DFT results

## MgCdGe2P4 in I-4
r2SCAN+rVV10 results
magnetic moment: 0.0 μ_B/atom

## ZnIn2SnP4 in I-42m
r2SCAN results
κph,a (300 K, r2SCAN BTE): 38.19 W/m·K
b-axis κl at T = 300 K obtained by solving the BTE with the r²SCAN functional: 38.19 W/m·K
c-axis κ_lat at 300 K from first-principles Boltzmann transport (r²SCAN): 39.03 W/m·K
r2SCAN BTE mean free path Λ50 at 50% thermal conductivity accumulation at 300 K: 436.9 nm
average LTC at 300 K excluding isotope scattering, from r2SCAN Boltzmann transport calculations: 40.93 W/m·K
r2SCAN BTE 4ph share of heat-carrying phonon scattering at T = 300 K: 19.6 %

## stannite CuZn2GaSe4 in I-42m
Slack's formula on r2SCAN's elastic constants results
κL (Slack, 300 K): 3.7 W/m·K

## Ba2Au5Zn3 intermetallic in Ibam
r2SCAN results
volume per atom: 23 Å^3/atom

## yttrium gold silicide Y3Au7Si4 in C2/m
r2SCAN results
second-highest principal plasma energy divided by the highest: 0.83
total solar absorptance of a smooth, flat surface: 44 %
luminous transmittance in daylight (10 nm film): 21 %
quasi-static Q_LSPR (−ε1/ε2) at 633 nm: 0.00
spectral reflectance at 633 nm: 54 %
reflectance difference between polarizations at 633 nm: 3 points

## mercury niobium telluride HgNb6Te8 in P-3
r2SCAN+rVV10 results
computed VBM–CBM gap: 0.0 eV

## V2P in Pnma
r2SCAN, Reuss's bound at 300 K results
bulk modulus (Reuss bound) at 300 K calculated with r²SCAN: 209.5 GPa

## Rb2AlF5 in P4/mmm, (101) surface
r2SCAN results
γ_surf: 0.4 J/m²

## holmium manganese germanide HoMnGe in Pnma
r2SCAN results
avg. imaginary dielectric constant from band-to-band transitions (800–2500 nm): 24.0
average C_abs/V of a small sphere in water (λ = 700–1350 nm): 5.3 μm² per μm³
average C_abs/V of a small sphere in water (λ = 400–700 nm): 15.1 μm² per μm³

## magnesium zinc sulfide MgZn2S3 in Cmc21
r2SCAN with independent particles and HSE06's gap results
Abbe number Vd: 21.9
polarization anisotropy of the absorption onset: 0.02 eV
IPA optical dielectric constant: 4.71
maximum theoretical power conversion efficiency (PCE) of a solar absorber layer 500 nm thick: 0.1 %
optical absorption coefficient α at 589 nm: 0.00 per μm

## antiperovskite Nd3InN in Pm-3m, (110) face
r2SCAN results
γ_surf: 1.2 J/m²

## Cu4HfSe4 in I-42m
r2SCAN results
bulk modulus K: 66 GPa

## Cu2MgSnS4 in I-4, temperature: 300
r2SCAN+rVV10 results
r2SCAN Boltzmann-transport lattice thermal conductivity κl along the best-conducting direction at 300 K: 6.95 W/m·K
average LTC at 300 K excluding isotope scattering, from r2SCAN Boltzmann transport calculations: 6.82 W/m·K
r2SCAN BTE 4ph share of heat-carrying phonon scattering at T = 300 K: 17.9 %
r2SCAN BTE mean free path Λ50 at 50% thermal conductivity accumulation at 300 K: 164.4 nm
κph,a (300 K, r2SCAN BTE): 6.95 W/m·K
b-axis κl at T = 300 K obtained by solving the BTE with the r²SCAN functional: 6.95 W/m·K

## Al2Ge2O7 in C2/c
AMSET without the carriers' screening of phonons (r2SCAN's bands fitted to HSE06's, with spin-orbit coupling) results
electron mobility at 900 K (AMSET): 9 cm²/(V s)
(S²σ)_max (n-type, T = 900 K, AMSET): 2.2 μW/(cm K²)
Seebeck coefficient calculated with AMSET at 900 K and an electron concentration of 10¹⁹ cm⁻³: -300 uV/K
ZT at optimal n-type doping (T = 900 K, assumed κL): 0.16
electron mobility μe at 900 K along the second-highest-mobility axis (AMSET): 10 cm²/(V s)
inverse electron lifetime due to polar phonons in the impurity-free crystal at 900 K: 432.2 per ps

## Bi2NiO6 in P42/mnm
r2SCAN results
E_form: -1.0 eV atom⁻¹

## gallium aluminum nitride Ga3AlN4 in Cm
Boltzmann equation in r2SCAN results
Wigner coherence term as a fraction of the total lattice thermal conductivity at 300 K (r2SCAN, Boltzmann transport): 0.07 %
κL,max/κL,min at 300 K (r2SCAN, BTE): 1.31
κ_lat along the lowest-conductivity axis (T = 300 K, BTE, r²SCAN): 121.35 W/m·K
mean relative phonon linewidth at 300 K (BTE, r2SCAN): 0.30 %
directionally averaged lattice contribution to the thermal conductivity at 300 K (DFT, r2SCAN): 139.75 W/m·K

## Tl3GeTe3 in P-1
HSE06 results
computed VBM–CBM gap: 1.2 eV

## lanthanum gallium oxide La3GaO6 in Cmc21
r2SCAN results
E_form: -3.3 eV atom⁻¹

## magnesium cadmium selenide MgCd3Se4 in P-43m, (110) face
r2SCAN results
γ_surf: 0.4 J/m²

## BiSb2Se4 in R-3m
r2SCAN+rVV10 results
density: 6.52 g/cm^3
energy relative to competing phases: 103 meV atom⁻¹
atomization energy per atom: 2.91 eV atom⁻¹
total density of states (TDOS) at EF: 0.44 per eV per atom

## Ce3Pt3Bi4 intermetallic in I-43d
r2SCAN results
density: 11.88 g/cm^3
energy relative to competing phases: 32 meV atom⁻¹
atomization energy per atom: 4.78 eV atom⁻¹
total density of states (TDOS) at EF: 0.96 per eV per atom

## alpha-NaMnO2 in C2/m, temperature: 300
Boltzmann equation in the hybrid HSE06 results
remark: without scattering by spins
mean phonon thermal conductivity at 300 K from Boltzmann transport with the HSE06 hybrid functional: 12.53 W/m·K
HSE06 lattice thermal conductivity along the least conductive direction at 300 K: 4.84 W/m·K
HSE06 anisotropy ratio (max/min) of the lattice thermal conductivity at 300 K: 5.37

## TiPt2 intermetallic in I4/mmm
Meep, on r2SCAN results
WGP extinction ratio at 365 nm: 39.7 dB
wire-grid polarizer transmittance at 365 nm: 68 %

## Nb3Mo in Fm-3m
r2SCAN results
r2SCAN resistivity of a square wire of width 8 nm at 300 K, including any spin-orbit correction: 18.5 micro-ohm cm
Drude relaxation time at 300 K (r2SCAN, with any spin-orbit correction): 5.7 fs
phonon contribution to the resistivity at 77 K from Ziman's formula with the r2SCAN functional and any spin-orbit coupling (SOC) correction: 1.70 micro-ohm cm
plasma frequency ωp (r²SCAN, with any spin-orbit correction): 8.61 eV
(1/ρ)(dρ/dT) of the phonon-limited resistivity at 300 K in r2SCAN with any SOC correction: 0.365 % per K
maximum-to-minimum directional resistivity ratio from r2SCAN with any spin-orbit coupling correction: 1.00